Within r2SCAN, an yttrium-on-zirconium substitution adjacent to an oxygen-site vacancy (Y_Zr–V_O) in ordered Hf0.5Zr0.5O2 (#7) (at an O site coordinated by 1 Hf and 2 Zr (mean distance 2.11 Å), magnetic moment 0 μB in charge state +1 and 1 μB in charge state 0) (remark: from an extrapolated curve; such barriers missed their lab check, and real ones can be far lower) is found to have a ΔE_b for electron capture, q = +1 (classical, from potential energy curves along the configuration coordinate) of 0.02 eV.